First-principles data

CuAu-type NbIr, tin at the iridium position (Sn_Ir), 1 out of 16 | DFT-PBEsol | DOS within ~0.4 eV of EF: 0.747 states/eV per atom
Cd4HgSeTe4 in Imm2, (100) surface, 9.1 Å slab | HSE12 (remark: doubtful: it includes the strain energy of another functional's geometry) | surface energy: 0.2 J m⁻²
Mg2CuAl in P4mm | OFR2 (remark: doubtful: it includes the strain energy of another functional's geometry) | formation energy from the elements: -0.1 eV per atom
Cs4HClBr2 in P2/m, neutral Br-on-Cl antisite, 32-atom cell, from the pure elements | DFT-PBEsol | formation energy E_f: 0.3 eV
YSI, chlorine at the sulfur position (Cl_S) in a sheet, 1 out of 12 | r2SCAN+D3(BJ)-ATM+SOC (remark: doubtful: it includes the strain energy of another functional's geometry) | substitution energy E_sub: 1.1 eV
Sc3Pd2 in P4/mmm | N12 (remark: doubtful: it includes the strain energy of another functional's geometry) | formation energy from the elements: -0.6 eV per atom
Ca2MnI6 in R-3, 2D sheet, 2-layer | DFT-HSE06 | valence band maximum below the vacuum level: 7.0 eV
ZnTe in F-43m, (110) surface, 4.3 Å film | DFT-r2SCAN | mean nearest-neighbour distance: 2.568 Å | film thickness measured between the outermost atomic centers: 2.597 Å | shortest interatomic contact: 2.568 Å
bismuth oxytelluride (Bi2O2Te) in I4/mmm, tin at the bismuth position (Sn_Bi), 1 out of 10 | DFT-r2SCAN | lattice parameter a: 3.970 Å | cell parameter along the c axis: 13.03 Å | doped-site bond distance d_avg, averaged over the 4 nearest neighbours: 2.300 Å | per-atom volume change ΔV/V0: 0.967 %
TaNb3S8 in Imm2 | r2SCAN+D3(BJ) | cell volume per atom: 19 Å³ per atom
MgHg2SSe2 in Cmc2_1 | DFT (LDA) (remark: doubtful: the gap is so narrow that the bands may be inverted) | hole eff. mass (directional harmonic avg.): 0.092 m_0
Ba2BiNbO6 in C2/m, (010) surface, 6.0 Å film | DFT (LDA) (remark: doubtful: it includes the strain energy of another functional's geometry) | surface energy: 0.8 J m⁻²
Nb5CoRu5Pt in Imm2 | DFT-r2SCAN (remark: doubtful: a missing or small moment may come from starting with too little spin, or none) | formation energy from the elements: -0.3 eV per atom
Sr5AgZn4 in P4/mmm, (110) surface, 5.4 Å slab | DFT-PBEsol | workfunction: 2.6 eV
NaCoNi2O6 in C2/m, (010) surface, 12.5 Å slab | DFT-PBEsol | magnetic moment: 0.1 μB/atom
cubic Laves phase CaPd2, sodium at the calcium position (Na_Ca), dopant: Na, 12.5% | SCAN | DOS within ~0.4 eV of EF: 0.453 states/eV per atom
SnGeSe2 in Cm, neutral tin vacancy defect (Vac_Sn) (site 2 of 4), supercell size: 48 atoms, reference: pure elements | r2SCAN+rVV10 (remark: doubtful: it includes the strain energy of another functional's geometry) | formation energy E_f: 0.8 eV
CoN2O2I in Pnma | rVV10 | calculated maximum gap around the Fermi energy: 1.263 eV | calculated HOMO-LUMO gap: 1.263 eV
In2S2Se in I4_1md, phosphorus at the sulfur position (P_S), 1 out of 16 | DFT-HSE06 | substitution energy E_sub: 2.2 eV
Pd2CuSn4 in R-3m, (10-11) surface, 7.4 Å slab | DFT-r2SCAN | mean nearest-neighbour distance: 2.658 Å | film thickness measured between the outermost atomic centers: 5.617 Å | shortest interatomic contact: 2.591 Å
tetragonal lead(II) titanate, ruthenium at the titanium position (Ru_Ti), 1 out of 8 | PBEsol+DMFT | long-time d-shell moment in the paramagnet (maximum over sites): 1.602 μB | max. d-shell μ_inst: 1.993 μB
RhZn2Ga in P6_3/mmc, (0001) surface, 11.9 Å slab | DFT-r2SCAN | mean nearest-neighbour distance: 2.495 Å | film thickness measured between the outermost atomic centers: 10.29 Å | shortest interatomic contact: 2.416 Å
Cd2Zn2S3Se in R3m, (11-20) surface, 8.0 Å film | DFT-HSE06 | EA: 3.7 eV
CuSn2S4 in Fd-3m, neutral sulfur vacancy defect (Vac_S), supercell size: 28 atoms, reference: pure elements | vdW-DF2 (remark: doubtful: it includes the strain energy of another functional's geometry) | formation energy E_f: 0.4 eV